Formula	Method	Remark	Base-10 logarithm of the forward reaction rate constant in s⁻¹ at 200 °C	Base-10 logarithm of the forward reaction rate constant in s⁻¹ at 300 °C	Base-10 logarithm of the forward reaction rate constant in s⁻¹ at 400 °C	log10 of the backward rate constant in site⁻¹ s⁻¹ at 300 °C and unit coverages
SiH2Br(a) → SiHBr(a) + H(a) on the Si-terminated (110) face of Mo5Si3	harmonic transition-state theory on optB88-vdW//rev-vdW-DF2	the same calculation in rev-vdW-DF2 missed its lab check on barriers	5.7	7.0	8.0	5.9